First-principles data

Formula & Space group & Theory & Remark & net magnetic moment μ [μB/atom] \\
\hline
tetragonal ordered Nd$_2$Te$_{0.5}$Se$_{2.5}$ & I$\bar{4}$ & r2SCAN+rVV10 & 4f moments left out & 0.00 \\